Simulation summary

With r2SCAN, we obtain for an O atom (bonded to 1 In and 3 Ga; 3.41 Å from the defect) at an O vacancy holding one H (charge -1; as H on metal; the missing O was bonded to 1 In, 1 Ga and 2 Zn; nearest metals Zn at 1.7 Å, Ga at 2.0 Å, Zn at 2.3 Å, In at 2.5 Å and Zn at 3.2 Å) in low-density a-InGaZnO4 (ρ = 4.75 g/cm³) (remark: such values missed their lab check; a learned potential made the glass; it may ionize in a larger cell; metals trap two of the electrons, and in HSE06 such forms are almost never as stable as charge +1; the sign means little, as η is near 1) a C_Q (e²qQ/h) of ¹⁷O of 3.21 MHz and a η (EFG) of 0.91.